- orthorhombic Pb₂CdSSe₂ (Cmc2₁): PET-MAD-S 1.6 (machine-learned potential) bulk elastic modulus 22 GPa